Simulation summary

formula  system  functional  remark  result
isolated F⁰–Ru⁰ atom pair  lowest electronic state found, relative to the separate atoms  scalar-relativistic PBE0  not checked against measurements  interaction energy at a separation of 0.5 Å 789.9 eV; interaction energy at a separation of 0.6 Å 425.3 eV; interaction energy at a separation of 0.7 Å 233.0 eV; interaction energy at a separation of 0.8 Å 132.9 eV; interaction energy at a separation of 0.9 Å 78.56 eV; interaction energy at a separation of 1 Å 46.87 eV
isolated P⁰–Rb⁰ atom pair  lowest electronic state found, relative to the separate atoms  scalar-relativistic Hartree-Fock  not checked against measurements  interaction energy at a separation of 1.1 Å 83.24 eV; interaction energy at a separation of 1.2 Å 56.32 eV; interaction energy at a separation of 1.3 Å 38.23 eV; interaction energy at a separation of 1.4 Å 26.24 eV; interaction energy at a separation of 1.5 Å 18.34 eV; interaction energy at a separation of 1.6 Å 13.12 eV
isolated Pd⁰–Ba⁰ atom pair  lowest electronic state found, relative to the separate atoms  scalar-relativistic PBE0  not checked against measurements  interaction energy at a separation of 0.8 Å 696.6 eV; interaction energy at a separation of 0.9 Å 438.1 eV; interaction energy at a separation of 1 Å 271.9 eV; interaction energy at a separation of 1.1 Å 168.5 eV; interaction energy at a separation of 1.2 Å 104.8 eV; interaction energy at a separation of 1.3 Å 65.37 eV
isolated Al⁰–Y⁰ atom pair  lowest electronic state found, relative to the separate atoms  scalar-relativistic ωB97M-V  not checked against measurements  interaction energy at a separation of 0.5 Å 1043.4 eV; interaction energy at a separation of 0.6 Å 584.8 eV; interaction energy at a separation of 0.7 Å 351.5 eV; interaction energy at a separation of 0.8 Å 228.0 eV; interaction energy at a separation of 0.9 Å 155.9 eV; interaction energy at a separation of 1 Å 107.6 eV
an isolated pair of neutral Al and Cu atoms  lowest electronic state found, relative to the separate atoms  scalar-relativistic r2SCAN  not checked against measurements  interaction energy at a separation of 1.1 Å 33.23 eV; interaction energy at a separation of 1.2 Å 20.85 eV; interaction energy at a separation of 1.3 Å 13.10 eV; interaction energy at a separation of 1.4 Å 8.048 eV; interaction energy at a separation of 1.5 Å 4.568 eV; interaction energy at a separation of 1.6 Å 2.099 eV
an isolated pair of neutral Cl and Tc atoms  lowest electronic state found, relative to the separate atoms  scalar-relativistic CCSD(T)  not checked against measurements; less sure, as one determinant describes the pair poorly  interaction energy at a separation of 2 Å -2.638 eV
isolated Na⁰–Mn⁰ atom pair  lowest electronic state found, relative to the separate atoms  scalar-relativistic PBE0  not checked against measurements  interaction energy at a separation of 2.8 Å -0.117 eV
isolated B⁰–Au⁰ atom pair  lowest electronic state found, relative to the separate atoms  scalar-relativistic MP2  not checked against measurements  interaction energy at a separation of 0.2 Å 6267.4 eV; interaction energy at a separation of 0.25 Å 3861.8 eV; interaction energy at a separation of 0.3 Å 2538.6 eV; interaction energy at a separation of 0.35 Å 1722.9 eV; interaction energy at a separation of 0.4 Å 1200.3 eV; interaction energy at a separation of 0.45 Å 860.0 eV
isolated Cs⁰–Os⁰ atom pair  lowest electronic state found, relative to the separate atoms  scalar-relativistic LDA  not checked against measurements; lacks spin-orbit coupling, which matters here  interaction energy at a separation of 1.2 Å 131.6 eV; interaction energy at a separation of 1.3 Å 84.13 eV; interaction energy at a separation of 1.4 Å 53.40 eV; interaction energy at a separation of 1.5 Å 33.58 eV; interaction energy at a separation of 1.6 Å 20.53 eV; interaction energy at a separation of 1.8 Å 6.283 eV
isolated Cs⁰–Lu⁰ atom pair  lowest electronic state found, relative to the separate atoms  scalar-relativistic Hartree-Fock  not checked against measurements  interaction energy at a separation of 0.4 Å 8381.2 eV; interaction energy at a separation of 0.45 Å 5767.6 eV; interaction energy at a separation of 0.5 Å 4103.0 eV; interaction energy at a separation of 0.6 Å 2236.7 eV; interaction energy at a separation of 0.7 Å 1278.6 eV; interaction energy at a separation of 0.8 Å 761.7 eV
isolated N⁰–Zn⁰ atom pair  lowest electronic state found, relative to the separate atoms  scalar-relativistic MP2  not checked against measurements  interaction energy at a separation of 0.4 Å 842.8 eV; interaction energy at a separation of 0.45 Å 589.2 eV; interaction energy at a separation of 0.5 Å 418.7 eV; interaction energy at a separation of 0.6 Å 224.2 eV; interaction energy at a separation of 0.7 Å 128.6 eV; interaction energy at a separation of 0.8 Å 77.49 eV
an isolated pair of neutral I and Bi atoms  lowest electronic state found, relative to the separate atoms  scalar-relativistic PBE0  not checked against measurements; lacks spin-orbit coupling, which matters here  interaction energy at a separation of 2 Å 5.818 eV; interaction energy at a separation of 2.2 Å 0.912 eV; interaction energy at a separation of 2.4 Å -1.334 eV; interaction energy at a separation of 2.6 Å -2.198 eV
isolated Al⁰–Cl⁰ atom pair  lowest electronic state found, relative to the separate atoms  scalar-relativistic MP2  not checked against measurements  interaction energy at a separation of 0.4 Å 1082.0 eV; interaction energy at a separation of 0.45 Å 798.6 eV; interaction energy at a separation of 0.5 Å 588.1 eV; interaction energy at a separation of 0.6 Å 335.9 eV; interaction energy at a separation of 0.7 Å 206.1 eV; interaction energy at a separation of 0.8 Å 134.1 eV
isolated Cl⁰–Ti⁰ atom pair  lowest electronic state found, relative to the separate atoms  scalar-relativistic LDA  not checked against measurements  interaction energy at a separation of 1.8 Å -3.721 eV; interaction energy at a separation of 2 Å -5.124 eV
isolated Li⁰–Ta⁰ atom pair  lowest electronic state found, relative to the separate atoms  scalar-relativistic CCSD(T)  not checked against measurements; lacks spin-orbit coupling, which matters here  interaction energy at a separation of 0.7 Å 121.2 eV; interaction energy at a separation of 0.8 Å 75.18 eV; interaction energy at a separation of 0.9 Å 47.27 eV; interaction energy at a separation of 1 Å 29.81 eV; interaction energy at a separation of 1.1 Å 18.91 eV; interaction energy at a separation of 1.2 Å 12.16 eV
isolated Ni⁰–Rh⁰ atom pair  lowest electronic state found, relative to the separate atoms  scalar-relativistic LDA  not checked against measurements  interaction energy at a separation of 0.7 Å 554.1 eV; interaction energy at a separation of 0.8 Å 316.2 eV; interaction energy at a separation of 0.9 Å 187.5 eV; interaction energy at a separation of 1 Å 112.9 eV; interaction energy at a separation of 1.1 Å 67.44 eV; interaction energy at a separation of 1.2 Å 39.39 eV
isolated Si⁰–Cl⁰ atom pair  lowest electronic state found, relative to the separate atoms  scalar-relativistic Hartree-Fock  not checked against measurements  interaction energy at a separation of 1.5 Å 4.222 eV; interaction energy at a separation of 1.6 Å 1.005 eV; interaction energy at a separation of 1.8 Å -2.127 eV
an isolated pair of neutral Sr and Mo atoms  lowest electronic state found, relative to the separate atoms  scalar-relativistic r2SCAN  not checked against measurements  interaction energy at a separation of 1.4 Å 35.07 eV; interaction energy at a separation of 1.5 Å 22.54 eV; interaction energy at a separation of 1.6 Å 14.36 eV; interaction energy at a separation of 1.8 Å 5.814 eV; interaction energy at a separation of 2 Å 2.810 eV; interaction energy at a separation of 2.2 Å 1.319 eV
isolated Ar⁰–Sn⁰ atom pair  lowest electronic state found, relative to the separate atoms  scalar-relativistic CCSD(T)  not checked against measurements  interaction energy at a separation of 0.6 Å 962.9 eV; interaction energy at a separation of 0.7 Å 570.4 eV; interaction energy at a separation of 0.8 Å 349.6 eV; interaction energy at a separation of 0.9 Å 225.3 eV; interaction energy at a separation of 1 Å 151.3 eV; interaction energy at a separation of 1.1 Å 104.1 eV
isolated Li⁰–Cu⁰ atom pair  lowest electronic state found, relative to the separate atoms  scalar-relativistic r2SCAN  not checked against measurements  interaction energy at a separation of 0.3 Å 728.6 eV; interaction energy at a separation of 0.35 Å 493.4 eV; interaction energy at a separation of 0.4 Å 348.4 eV; interaction energy at a separation of 0.45 Å 254.5 eV; interaction energy at a separation of 0.5 Å 190.2 eV; interaction energy at a separation of 0.6 Å 109.7 eV
isolated W⁰–Tl⁰ atom pair  lowest electronic state found, relative to the separate atoms  scalar-relativistic LDA  not checked against measurements; lacks spin-orbit coupling, which matters here  interaction energy at a separation of 2 Å 3.128 eV; interaction energy at a separation of 2.2 Å -0.256 eV; interaction energy at a separation of 2.4 Å -1.858 eV; interaction energy at a separation of 2.6 Å -2.484 eV
isolated Be⁰–Pt⁰ atom pair  lowest electronic state found, relative to the separate atoms  scalar-relativistic CCSD(T)  not checked against measurements  interaction energy at a separation of 0.45 Å 682.0 eV; interaction energy at a separation of 0.5 Å 497.8 eV; interaction energy at a separation of 0.6 Å 280.5 eV
isolated He⁰–Sb⁰ atom pair  lowest electronic state found, relative to the separate atoms  scalar-relativistic ωB97M-V  not checked against measurements  interaction energy at a separation of 2.4 Å 0.459 eV; interaction energy at a separation of 2.6 Å 0.256 eV; interaction energy at a separation of 2.8 Å 0.141 eV; interaction energy at a separation of 3 Å 0.076 eV; interaction energy at a separation of 3.25 Å 0.034 eV
isolated As⁰–Lu⁰ atom pair  lowest electronic state found, relative to the separate atoms  scalar-relativistic r2SCAN  not checked against measurements  interaction energy at a separation of 1.4 Å 30.18 eV; interaction energy at a separation of 1.5 Å 19.21 eV; interaction energy at a separation of 1.6 Å 11.81 eV; interaction energy at a separation of 1.8 Å 3.161 eV; interaction energy at a separation of 2 Å -0.893 eV; interaction energy at a separation of 2.2 Å -2.474 eV
isolated Ag⁰–Hf⁰ atom pair  lowest electronic state found, relative to the separate atoms  scalar-relativistic LDA  not checked against measurements  interaction energy at a separation of 0.9 Å 385.9 eV; interaction energy at a separation of 1 Å 234.4 eV
isolated Cr⁰–Mn⁰ atom pair  lowest electronic state found, relative to the separate atoms  scalar-relativistic MP2  not checked against measurements  interaction energy at a separation of 2.2 Å 0.363 eV
an isolated pair of neutral Ag and Ta atoms  lowest electronic state found, relative to the separate atoms  scalar-relativistic ωB97M-V  not checked against measurements; lacks spin-orbit coupling, which matters here  interaction energy at a separation of 1.8 Å 6.713 eV; interaction energy at a separation of 2 Å 2.306 eV; interaction energy at a separation of 2.2 Å 0.168 eV; interaction energy at a separation of 2.4 Å -0.771 eV
isolated Nb⁰–Pd⁰ atom pair  lowest electronic state found, relative to the separate atoms  scalar-relativistic r2SCAN  not checked against measurements  interaction energy at a separation of 1.3 Å 43.35 eV; interaction energy at a separation of 1.4 Å 25.63 eV; interaction energy at a separation of 1.5 Å 14.53 eV; interaction energy at a separation of 1.6 Å 7.601 eV; interaction energy at a separation of 1.8 Å 0.683 eV; interaction energy at a separation of 2 Å -1.868 eV
an isolated pair of neutral Co and Hf atoms  lowest electronic state found, relative to the separate atoms  scalar-relativistic LDA  not checked against measurements; lacks spin-orbit coupling, which matters here  interaction energy at a separation of 1.6 Å -2.621 eV; interaction energy at a separation of 1.8 Å -5.421 eV; interaction energy at a separation of 2 Å -5.717 eV
an isolated pair of neutral Ga and Ir atoms  lowest electronic state found, relative to the separate atoms  scalar-relativistic r2SCAN  not checked against measurements  interaction energy at a separation of 0.8 Å 472.4 eV; interaction energy at a separation of 0.9 Å 285.6 eV
isolated Be⁰–Ni⁰ atom pair  lowest electronic state found, relative to the separate atoms  scalar-relativistic ωB97M-V  not checked against measurements  interaction energy at a separation of 0.8 Å 43.56 eV; interaction energy at a separation of 0.9 Å 25.09 eV; interaction energy at a separation of 1 Å 14.65 eV; interaction energy at a separation of 1.1 Å 8.523 eV; interaction energy at a separation of 1.2 Å 4.777 eV; interaction energy at a separation of 1.3 Å 2.423 eV
isolated Li⁰–Cr⁰ atom pair  lowest electronic state found, relative to the separate atoms  scalar-relativistic PBE0  not checked against measurements  interaction energy at a separation of 0.07 Å 9108.0 eV; interaction energy at a separation of 0.1 Å 5382.0 eV; interaction energy at a separation of 0.125 Å 3791.8 eV; interaction energy at a separation of 0.15 Å 2809.4 eV; interaction energy at a separation of 0.2 Å 1679.4 eV; interaction energy at a separation of 0.25 Å 1064.3 eV